Simulation summary

Cu2HgSnSSe3 (Cm), As on the Se site (site 1 of 2), site fraction 1/12 by r²SCAN => substitution energy E$_{sub}$ 0.84 eV
TiAu$_{4}$ (C2/m, monoclinic), $\mathrm{Co_{Ti}}$ center, site fraction 1/6 by HSE06 (remark: doubtful) => substitution energy E$_{sub}$ 0.86 eV